{"formula": "tetragonal Bi5GeS4", "sg": "No. 87", "xc": "r2SCAN-L", "R(589 nm) [%]": 52.46, "index of refraction at 589 nm": 2.784, "imaginary part of the refractive index at 589 nm": 3.018, "index of refraction at 193 nm": 1.122, "imaginary part of the refractive index at 193 nm": 1.602}
{"formula": "monoclinic PbSnMgTe3 (lead tin magnesium telluride)", "sg": "No. 5", "xc": "DFT-PBEsol", "R(589 nm) [%]": 62.41, "index of refraction at 589 nm": 5.252, "imaginary part of the refractive index at 589 nm": 4.099, "index of refraction at 193 nm": 1.132, "imaginary part of the refractive index at 193 nm": 2.112}